DFT results

At the DFT (LDA) level, (Y, Ta) co-doped monoclinic HfO2 (P21/c) with 3.12% Y and 3.12% Ta on the cation sites (no applied stress, one SQS realization with cell contents Hf30YTaO64) (remark: not checked against measurements) shows an orientationally averaged ε∞ of 5.00. According to LAK on r2SCAN geometries, an O atom (bonded to 2 In and 2 Zn; 3.29 Å from the defect) at interstitial H (charge -1; as a hydroxyl; nearest metals Zn at 2.4 Å, Zn at 2.4 Å, Zn at 2.6 Å, In at 2.6 Å and In at 2.7 Å) in amorphous mixed oxide of indium, gallium and zinc in the atomic proportions 3:1:2 (remark: such values missed their lab check; a learned potential made the glass; it may ionize in a larger cell; metals trap two of the electrons, and in HSE06 such forms are almost never as stable as charge +1) has a ¹⁷O C_Q of 3.08 MHz. According to r2SCAN+rVV10, the etch step (*Ge)2SiH2 + H(g) → (*Ge)SiH3 + *Ge• (H• breaking the Si-Ge back bond, from the Si side; once the site has reacted with 1 H2) on Si0.5Ge0.5(100)-(2×1), with one H on each dimer atom (initial bond lengths at one Si site: Si–H 1.49 and 1.49 Å, Si–Ge 2.38 and 2.38 Å, cell area 1.22 nm²) (remark: one random arrangement of the alloy) has an equilibrium length of the newly formed Si-H bond in the optimized product structure of 1.49 Å. According to DFT (r2SCAN), the H-O pair (H_i–O_i) in bixbyite indium oxide (charge +1, C1 symmetry, local vibrational mode: the 4th highest of 4, mainly a stretch of O-O) (remark: its lab check passed, but had no case like this) has a harm. freq. of 920 cm⁻¹, a harmonic wavenumber after ¹⁶O → ¹⁸O isotopic substitution of the defect's oxygen of 895 cm⁻¹ and a harmonic LVM frequency (¹⁸O instead of ¹⁶O on one atom 1.48 Å away from the defect oxygen) of 895 cm⁻¹. According to LAK on r2SCAN geometries, an O atom (bonded to 2 In and 2 Zn; 3.28 Å from the defect) at an O vacancy holding one H (charge -1; as H on metal; the missing O was bonded to 1 In and 3 Zn; nearest metals In at 1.4 Å, Zn at 1.8 Å, Zn at 2.1 Å, Zn at 2.7 Å and Zn at 3.3 Å) in amorphous In-Zn oxide (In:Zn = 1:3) (remark: such values missed their lab check; a learned potential made the glass; it may ionize in a larger cell; metals trap two of the electrons, and in HSE06 such forms are almost never as stable as charge +1; the sign means little, as η is near 1) has a ¹⁷O C_Q of 2.31 MHz. According to r2SCAN+rVV10, a freestanding ZnO thin film with (0001) orientation and 2 cation layers derived from the wurtzite structure (P63mc) (2×2 in-plane supercell, A = 36 Å², 2 OH⁻ added to the positive termination and an equal number of H⁺ to the negative one) (remark: not checked against measurements) has a mean nearest-neighbor cation–anion distance in cation layer 1 from the polarization's positive face of 2.031 Å and a mean nearest-neighbor cation–anion distance in cation layer 2 from the polarization's positive face of 1.962 Å. According to r2SCAN with spin–orbit coupling + Boltzmann transport with a constant mean free path, hexagonal YPdTl [P-62m] (DFT-r2SCAN optimised crystal structure) (remark: not checked against measurements) has a transverse ordinary magnetoresistance Δρ/ρ0 (three-axis mean, B × mean free path = 100 T·nm) of 2.8 %, a transverse ordinary magnetoresistance Δρ/ρ0 (three-axis mean, B × mean free path = 1000 T·nm) of 65 %, a longitudinal orbital MR ratio [ρ(B) − ρ(0)]/ρ(0) at Bℓ = 100 T nm, three-axis mean of 1.0 % and a longitudinal orbital MR ratio [ρ(B) − ρ(0)]/ρ(0) at Bℓ = 1000 T nm, three-axis mean of 18 %. At the hybrid DFT (HSE06) level, substitutional N on the O site in amorphous In-Zn-O (In:Zn = 2:1) (first shell of the O site before the defect is introduced: Zn at 1.90 Å, In at 2.05 and 2.08 Å) (remark: a learned potential made the glass; not checked against measurements, and a related check on crystals missed; one site in one model; includes a lasting rearrangement of the glass) shows a (+/−) defect level above the top of the valence band of 1.57 eV. According to r2SCAN+rVV10, Hf0.5Zr0.5O2:Ce (Pca2₁, Ce on 6.25% of cation sites) (stress-free, one Hf15Zr15Ce2O64 SQS, monodomain, 1 = long axis, 3 = polarization direction with fluorite as the nonpolar reference) (remark: not checked against measurements) has an elastic stiffness constant C44 of 90 GPa, an elastic stiffness constant C55 of 89 GPa and an elastic stiffness constant C66 of 126 GPa. According to r2SCAN+rVV10, the band of the umbrella of GeH3 bonded to Ge (one mode per cell) at the reacting site before the step GeH3* → GeH* + H2(g) (at two bonded surface atoms (Ge-GeH3 and Ge-H)) on otherwise H-covered Si(110) (1.3 nm² cell) has a harm. freq. of 778 cm⁻¹ and a harmonic vibrational frequency upon H-to-D isotopic substitution of 558 cm⁻¹. According to HSE06 (partly with r2SCAN force constants) + T-matrix and Boltzmann transport, Nb on the Si site (Nb_Si) in 4H-silicon carbide (4H, Si(k) site, q = +1, free-carrier scattering neglected, directionally averaged) (remark: the same calculation in r2SCAN missed its lab check on dopants that give free carriers; the defect's scattering is probably a little low; from a small supercell, whose images affect the defect strongly) has a defect density threshold for 10% suppression of κph at T = 300 K of 1.5e+18 cm^-3 and a defect density threshold for 50% suppression of κph at T = 300 K of 4.4e+19 cm^-3. According to r2SCAN+rVV10//rev-vdW-DF2, the reaction IrO(MeCp)* → Ir(MeCp)* + O* on Ir(111) (remark: the same calculation in rev-vdW-DF2 missed its lab check) has an intrinsic activation energy of the surface step, from the adsorbed reactant of 0.54 eV. According to DFT (r2SCAN), Hf migration by the vacancy mechanism in TiSi2 [Fddd] (on Ti's site, paired with a vacancy of Ti, axes a < b < c) has a Bader charge on Hf at the saddle point of 1.30 e, a local magnetic moment on Hf in the transition state of 0.0 μ_B, a relaxation volume at the saddle point of 11.7 Å3, a nearest hafnium-silicon distance at the transition state of 2.60 Å and a nearest hafnium-titanium distance at the transition state of 3.15 Å. According to r2SCAN+rVV10//rev-vdW-DF2, the dissociation of adsorbed C2H5 into adsorbed CH3CH and H on the Co/Si-terminated CoSi2(110) surface (remark: the same calculation in rev-vdW-DF2 missed its lab check) has an intrinsic activation energy of the surface step, from the adsorbed reactant of 0.40 eV. At the optB88-vdW//r2SCAN+rVV10 level, the reaction Mo(NMe2)4 → C8H23MoN4* + H* (by C-H scission, on the surface's metal atoms; Mo(NMe2)4 = tetrakis(dimethylamido)molybdenum) on bare TiN(100) (1.16 nm² cell) (remark: r2SCAN+rVV10 missed its lab check on barriers; crowded by its periodic images; the path was followed in a higher electronic state) shows an ETS − EIS, with the adsorbed state as initial state (IS) of 0.16 eV and a transition-state level, with the zero of energy at the separated reactants of -2.67 eV. At the B3LYP-D4/C-PCM level, the second transition state in the aqueous cleavage of the Si-Si bond of Si(OH)-Si across the dimer of a nine-atom cage cut from Si(100) and capped with H (a cluster model of silicon) by HF2⁻ (3 further explicit waters, etchant at 1 mol/L, associative path; at this point: Si-Si breaks) shows a Si-Si bond distance (bond to the leaving group) of 3.210 Å and a magnitude of the imaginary frequency ν‡ of 47 cm⁻¹. At the r2SCAN on HSE06 geometries level, Cr on the Si site (Cr_Si) in beta-silicon nitride (charge -2, spin 2, about Cs symmetry, nucleus: Si with 4 N at 1.64 to 1.76 Å, 3.08 Å from the atom with the most spin, mean of 2 alike) (remark: the isotropic part lacks core polarization) shows an isotropic hyperfine constant a(²⁹Si) of -8.63 MHz and an anisotropic ²⁹Si hyperfine constant b (A∥ = a + 2b) of -0.47 MHz. At the RPBE on rescaled r2SCAN geometries level, H trapped at a vacancy of Al in PtAl2 [Fm-3m] (H next to 1 Pt and 1 Al, including the vacancy's formation, H taken from H2 gas, removed Al referred to the pure element) (remark: not checked against measurements) shows a solution energy E_sol excluding zero-point energy of 2.32 eV and a heat of solution with the ZPE correction calculated in r2SCAN of 2.34 eV. According to HSE06 on r2SCAN+rVV10 geometries, the N-on-O substitutional defect at a head-to-tail 90° domain wall parallel to (011) in polar o-phase (Pca21) HfO2 (a twin that exchanges b and c, by the operation (a,c,b), charge -1, defect at (0.25, 0.75, 0.75) of the non-polar parent's cell, 3-fold O site, one defect per 74 Å² of wall, wall moving with oxygen staying in its cation tetrahedron) (remark: not checked against measurements) has a pristine-wall migration barrier for the same area of wall of 0.060 eV. At the PBE0-D3(BJ) level, gaseous HfBr3 shows a R(Hf-Br), central atom-ligand of 2.452 Å, an intrinsic atomic orbital (IAO) charge of the central Hf atom of 0.89 e and a central-atom Hf charge from Bader charge analysis of 1.82 e. At the hybrid DFT (HSE06) level, Au on the Si site (Au_Si) in α-quartz silica (charge 0, spin 1/2, about C1 symmetry, nucleus: Si with 4 O at 1.60 to 1.65 Å, 4.81 Å from the atom with the most spin) (remark: the isotropic part lacks core polarization) shows an isotropic hyperfine constant a(²⁹Si) of 14.7 MHz and an anisotropic ²⁹Si hyperfine constant b (A∥ = a + 2b) of -0.38 MHz. At the DFT (r2SCAN) level, an O vacancy holding one H in amorphous In-Zn oxide (In:Zn = 5:1) (charge -1, with H bonded to In at 1.91 Å, In at 1.98 Å, and 2.52 Å from the nearest O) (remark: a learned potential made the glass; this method's wavenumbers just missed their lab check) shows a highest harmonic wavenumber of H of 1328 cm⁻¹ and a Bader net charge on hydrogen of -0.45 e. At the ωB97X-D3(BJ) level, gaseous Ni(CO)3(N2) (name: tricarbonyl(dinitrogen)nickel) shows a zero-point energy EZP of 0.855 eV. According to r2SCAN+rVV10, (In, Ta) co-doped monoclinic ZrO2 (P21/c) with 12.5% In and 12.5% Ta on the cation sites (no applied stress, one SQS realization with cell contents Zr24In4Ta4O64) has an average transverse effective charge Z*T of In of 3.67 e, an average transverse effective charge Z*T of Zr of 5.31 e, an average transverse effective charge Z*T of Ta of 6.29 e and an average transverse effective charge Z*T of O of -2.61 e.